Formula; Symmetry; System; Method; Result; expt.
TaNbPb; P4/nmm; -; r2SCAN; "crystal density 12.52 g/cm^3; atomization energy per atom 5.58 eV/atom; N(EF) 0.774 per eV per atom"; -
eta-Ta₂N₃; -; -; r2SCAN; "crystal density 13.49 g/cm^3; ΔE vs. competing phases 55 meV/atom; atomization energy per atom 7.29 eV/atom; N(EF) 0.26 per eV per atom"; -
SiC; Cmc21; -; r2SCAN; "crystal density 3.14 g/cm^3; atomization energy per atom 6.37 eV/atom"; SiC (phase not stated): density 3.2 g/cm³ (fibre), cohesive energy 283 kcal/mol, or 6.14 eV per atom (heat of vaporization)
KIn₃Cr₂V₂Cl₁₂; C2; -; r2SCAN; "crystal density 3.46 g/cm^3; ΔE vs. competing phases 34 meV/atom; atomization energy per atom 3.43 eV/atom"; -
Ca₁₅Hf₂Ti₁₃Tc₂O₄₈; P1; -; r2SCAN; "crystal density 4.63 g/cm^3; ΔE vs. competing phases 43 meV/atom; atomization energy per atom 6.49 eV/atom"; -
Sc₃Mg₁₂Si; P2₁/m; -; r2SCAN; "crystal density 2.11 g/cm^3; ΔE vs. competing phases 56 meV/atom; atomization energy per atom 2.42 eV/atom; N(EF) 0.51 per eV per atom"; -
Rh5In4Al; Cmmm; -; r2SCAN+rVV10; "crystal density 10.60 g/cm^3; ΔE vs. competing phases 34 meV/atom; atomization energy per atom 4.97 eV/atom; N(EF) 0.54 per eV per atom"; -
NdN; Fm-3m; no spin; r2SCAN; crystal density 7.66 g/cm^3; NdN (Fm-3m): density 7.7 g/cm³ (X-ray density)